{"compound": "P segregant at the Σ11 (113)[11̄0] STGB in fcc Ag", "system": "most favorable segregation site, 1 solute per 0.70 nm²", "method": "r2SCAN meta-GGA", "closest P-Ag separation at the solute atom [Å]": 2.67, "net Bader charge of the P solute [e]": -0.47, "P solute Voronoi volume [Å^3]": 17.2}